Simulation summary

[PW91] Cs2SrV4O12 in P4/mmm: theoretical band gap = 2.60 eV
[GGA-PBE] CsSrI3 in P1 (remark: doubtful): hole mass (harmonic mean over directions) = 1.562 m_e
[r2SCAN+rVV10] Ga4PSb3 in Pmm2, orthorhombic: theoretical smallest direct gap = 0.330 eV
[GGA-PBEsol] MnCdGeO4 in Imma, orthorhombic, biaxial ε∥ = +2.4%, (001) plane: volume = 12.2 Å³ per atom
[PET-OMat-S (machine-learned potential)] Ba2RuSnO6 in P4/mmm, -1% uniaxial strain along [100]: energy relative to the unstrained cell = 0.873 meV/atom, uniaxial stress, positive in tension = -2.018 GPa
[GGA-PBEsol] NbBiSr2O6 in I4/m, tetragonal: theoretical band gap = 2.11 eV
[GFN1-xTB (tight binding)] WS2, 2D sheet, uniaxial strain εyy = +0.8%, y in-plane and ⊥ shortest lattice vector (remark: without LO-TO splitting): top optical phonon = 448 cm⁻¹
[rVV10] VNiP2S6 in C2: net moment = 0.10 μB per atom
[GW (G₀W₀@PBE)] wurtzite SnC in P6_3mc, hexagonal: theoretical smallest direct gap = 1.496 eV
[GGA-PBE] Sn2ZrBa3O9 in P-3m1, trigonal: density = 6.651 g/cm³, mean distance to the nearest neighbour = 2.262 Å, lattice constant a = 5.927 Å, lattice constant c = 7.261 Å, mean distance from the Ba site to its 12 nearest neighbours = 2.964 Å
[PET-OMat-S+D3(BJ) (machine-learned potential)] cubic PbCsF3: lowest optical phonon at the zone centre (negative if imaginary) = 22.73 cm⁻¹
[DFT-LDA] InGa2B3P6 in P3m1, trigonal: density of states within about 0.4 eV of the Fermi level = 0.276 states/eV per atom
[PET-OMat-S (machine-learned potential)] NiCo3Si8 in Cmmm, orthorhombic, ε_[100] = -1%, uniaxial: volume = 12.8 Å³ per atom
[GGA-PBE] ZrHfS4, 2D sheet, ε_biax = +3% in plane: electron affinity = 5.10 eV
[Stillinger-Weber (force field)] HgCdS2 in P-4m2, tetragonal, under biaxial strain of -2.25% in the (001) plane, other dimensions fixed: energy relative to the unstrained cell = 12.00 meV/atom, mean in-plane stress, positive in tension = -3.553 GPa
[r²SCAN] Zn2MgS3 in Cm, monoclinic, Imm2 ordered phase: volume = 20.5 Å³ per atom
[revTPSS] GaSc2YN4 in Cm, monoclinic: hole mass (harmonic mean over directions) = 0.603 m_e
[r²SCAN] FeS in I-4m2 (remark: doubtful: it relaxed to a cell whose proportions differ from the given one's by over 8%): net moment = 0.00 μB per atom
[DFT-LDA] AlLaTe3 in P3m1, trigonal: hole mass (harmonic mean over directions) = 0.507 m_e
[HSE06@PBE] Zn2Ca3SrN4 in Amm2, orthorhombic, under biaxial strain of +1.5% in the (001) plane, other dimensions fixed: theoretical band gap = 1.74 eV
[MACE-MPA-0 (machine-learned potential)] Pb2CoMnLa2 in P-4m2, tetragonal: energy of formation = -0.21 eV per atom
[PET-OMAD-S (machine-learned potential)] GeSSe in C2, monoclinic: lowest optical phonon at the zone centre (negative if imaginary) = 76.09 cm⁻¹
[r²SCAN] SnAg2Au3 in C2/m, monoclinic, under biaxial strain of -1.5% in the (001) plane, other dimensions fixed: density of states within about 0.2 eV of the Fermi level = 0.218 states/eV per atom, energy relative to the unstrained cell = 7.404 meV/atom, mean in-plane stress, positive in tension = -4.550 GPa
[HSE06@PBE] theta-Al2O3: theoretical band gap = 6.29 eV [experimental value: band gap = 7.4 eV (θ)]
[GGA-PBE] rock-salt ZrC in Fm-3m (remark: doubtful): mean distance to the nearest neighbour = 2.355 Å
[GGA-PBE] MoWSe4, 2D sheet, uniaxial strain εyy = +2.25%, y in-plane and ⊥ shortest lattice vector (remark: without LO-TO splitting): top optical phonon = 329 cm⁻¹
[rev-vdW-DF2] SnReS3Se in P3m1: volume = 21.3 Å³ per atom
[PET-MAD-S 1.6 (machine-learned potential)] Sn5PbCa2 in Pmmm, orthorhombic (remark: without LO-TO splitting): top optical phonon = 176 cm⁻¹
[PET-MAD-S 1.6 (machine-learned potential)] CaSbBr in Fdd2 (remark: without LO-TO splitting): top optical phonon = 219 cm⁻¹
[GGA-PBEsol] LaB6 in Pm-3m, -2% biaxial strain in the (111) plane: density of states within about 0.2 eV of the Fermi level = 0.132 states/eV per atom, energy relative to the unstrained cell = 8.856 meV/atom, mean in-plane stress, positive in tension = -6.904 GPa
[PBE+U] PtNiGd2O6 in P2_1/c, monoclinic: energy of formation = -2.52 eV per atom
[rSCAN] ZrHf3C3As in Pmmm, orthorhombic (remark: doubtful: it includes the strain energy of another functional's geometry): energy of formation = -0.95 eV per atom